Formula, Space group, System, Theory, Remark, Diagonal element of the isotropic on-site force-constant matrix of Cu [eV/Å²]
diamond-cubic Ge, Fd-3m, "Cu on Ge's site, charge -3", DFT-PBEsol, "from a small supercell, whose images affect the defect strongly; the host's gap nearly or wholly closes in this functional; sensitive to a small gap between the defect's levels", 9.7